First-principles data

At the SCAN+rVV10 level, orthorhombic HOF (space group P2₁2₁2₁) shows a calculated energy band gap of 4.39 eV. At the LDA level, tetragonal SbH₄Br (space group P4/nmm) shows a harmonic mean of the directional hole effective masses of 0.763 m₀. At the HSE06 level, wurtzite ZnS (space group P6₃mc) ((11-20) plane strained biaxially by +1.5%) shows a calculated energy band gap of 3.20 eV. Experiment gives unstrained ZnS (2H, P63mc) a band gap of 3.91 eV (2 K, gap at Gamma). At the r2SCAN level, monoclinic Sc-Ir-Ni-Pt compound Sc₂IrNi₂Pt (space group C2/c) shows a density of electronic states g(E) within roughly 0.4 eV on either side of the Fermi level of 0.820 states/eV per atom and an energy relative to the C2/m ordering of 13.78 meV per atom.